Ir4YCa (F-43m); rVV10; density of states within about 0.2 eV of the Fermi energy 0.931 states/eV per atom
Ti6ZnSn (Pm-3), on the lattice of Ti6ZnGa; HSE06; density of states within about 0.2 eV of the Fermi energy 0.718 states/eV per atom
α-IrV (Cmmm); TASK; density of states within about 0.2 eV of the Fermi energy 0.438 states/eV per atom; Fermi velocity averaged over the Fermi surface 3.323 10⁵ m/s
AlCuNiTi (F-43m), at 4 gigapascals; AM05; density of states within about 0.2 eV of the Fermi energy 0.500 states/eV per atom; Fermi velocity averaged over the Fermi surface 3.139 10⁵ m/s
Nb3Ru2Mo2 (R-3m); r²SCAN; density of states within about 0.2 eV of the Fermi energy 0.894 states/eV per atom
Zn4Cu2GeSi (P-6m2), constrained to the Rh2Zn4GeSi lattice; PBEsol; density of states within about 0.2 eV of the Fermi energy 0.313 states/eV per atom
Ag4ScY (C2/m), (010) biaxial strain, ε = +1.5%; r2SCAN+SOC; density of states within about 0.2 eV of the Fermi energy 0.390 states/eV per atom; strain energy Es 3.153 meV/atom; average in-plane normal stress (+ tensile, − compressive) 1.698 GPa
Pt2Ru (I4/mmm); TPSS; density of states within about 0.2 eV of the Fermi energy 1.020 states/eV per atom; Fermi velocity averaged over the Fermi surface 3.627 10⁵ m/s